First-principles data

amorphous SiO₂ with 4.1 OH/nm², reaction Ru(tmm)(CO)3 → Ru(tmm)(CO)2* + CO (Ru(tmm)(CO)3 = tricarbonyl(trimethylenemethane)ruthenium) at a full inhibitor layer of 1,3-dimethylimidazol-2-ylidene (bound by IMe + H* → C5H9N2*; 0.7 per nm²), 1.45 nm² supercell, gas pressure 10 Pa by transition-state theory on optB88-vdW//r2SCAN+rVV10 (remark: not checked against measurements; one patch of a glass that a learned potential made; the slab has a lower form; with estimated vibrations) → log10 of the desorption rate constant of the gaseous product in s⁻¹ at 250 °C 12.5